Compound, Space group, Case, observed, Theory, Remark, Result
BaZrAs2O8, C2/m, "Ge(As) center, substituted fraction x = 1/8", -, B3LYP, -, theoretical widest gap near the Fermi level 3.548 eV; theoretical gap between filled and empty levels 2.613 eV; net spin moment of the cell 1 μB; largest spin moment on one atom 0.778 μB
SrScAs, P4/nmm, "V(Sc)^{×} center, supercell size: 48 atoms", -, HSE06 hybrid DFT, -, density of states within about 0.4 eV of the Fermi level 0.573 states/eV per atom
Zr2SO3I4, P1, -, -, HSE06+D3, -, energy of mixing from ZrS2I2 and ZrO2I2 in the P-1 structure -34.51 meV/atom
PtAu, P6_3/mmc, -, "Au0.5Pt0.5 (alloy): band gap 0 eV (metallic, no gap)", HSE06 hybrid DFT, -, theoretical band gap 0.00 eV
W4AlIn3O16, P-1, -, -, AM05, doubtful: it includes the strain energy of another functional's geometry, energy of mixing from WAlO4 and WInO4 in the I41/a structure 31.87 meV/atom
TiMo6CrN8, P-1, "V(Mo)^{×} center (site 1 of 3), supercell size: 32 atoms", -, HSE06 hybrid DFT, -, density of states within about 0.4 eV of the Fermi level 0.255 states/eV per atom; spin polarisation near the Fermi level -14.34 %; net spin moment of the cell 4.147 μB; largest spin moment on one atom 2.413 μB
Cu2MoTe4, I-4, "V(Cu)^{×} center, supercell size: 35 atoms", -, rVV10, -, theoretical widest gap near the Fermi level 0.276 eV; theoretical gap between filled and empty levels 0.000 eV
(110) FeIrCo4 surface, Pmmm, film 8.2 angstroms in thickness, -, HSEsol, not the ground state; doubtful, work function 4.95 eV
YMnCrSi2, I-4m2, "Cu(Mn) center, substituted fraction x = 1/5", -, r2SCAN meta-GGA, -, density of states within about 0.4 eV of the Fermi level 0.395 states/eV per atom; spin polarisation near the Fermi level -6.93 %; net spin moment of the cell 2.815 μB; largest spin moment on one atom 3.427 μB
discandium carbide, P-3m1, "Si(C) center, substituted fraction x = 1/9", -, HSE06 hybrid DFT, -, substitution energy 1.89 eV
(10-10) Mg3RhAl3Si2 surface, P-62m, film 11.6 angstroms in thickness, -, HISS, -, density of states within about 0.2 eV of the Fermi level 0.263 states/eV per atom
(010) RbO2F2 surface, C2/m, film 8.8 angstroms in thickness, -, DFT (PBEsol), -, electron affinity 5.28 eV
NaHg2GaO4, I-42m, -, -, DFT-LDA, -, volume 14.8 Å³/atom
MgPb7Se8, C2/m, "Sb substituting for Se (site 4 of 4), 12.5% Sb", -, r2SCAN meta-GGA, -, lattice constant a 28.48 Å; lattice constant b 4.290 Å; lattice constant c 7.551 Å; mean distance from the doped site to its 6 nearest neighbours 3.077 Å; change in volume per atom 1.067 %
In2SiS3, P-1, "nanosheet, 1-layer", -, rVV10, -, theoretical smallest direct gap 2.263 eV
Sc4Ge2O, I4/mmm, "(100) surface, 10.3 Å film", -, r²SCAN+rVV10, -, theoretical band gap 0.00 eV